Simulation summary

## SiO2(amorphous)/HfO2(largely crystalline) with a layer of UO_x containing 10.9×10¹⁴ cations/cm²
DFT (r2SCAN) results
remark: a learned potential made the glass; this method failed its lab check
threshold shift: -0.301 V
added thickness: 6.267 Å
energy per cation from its crystalline oxide: 0.376 eV

## WN(0001)/trigonal Si3N4(10-10) interface
r2SCAN+rVV10 results
remark: this method failed a lab check: work of separation
work of separation: 3.82 J/m²

## β-Al0.75In0.5Ga0.75O3/β-AlIn0.5Ga0.5O3 on β-Ga2O3(001)
a dielectric-dependent hybrid + spin-orbit coupling results
electron barrier from the first layer into the second: 0.076 eV
calculated first layer's gap: 4.990 eV
calculated second layer's gap: 5.142 eV

## GaN/a-Zr0.6Mg0.4O1.6 interface
r2SCAN with hybrid band edges results
remark: a learned potential made the glass; this method failed a lab check: barrier for electrons
electron barrier: 1.603 eV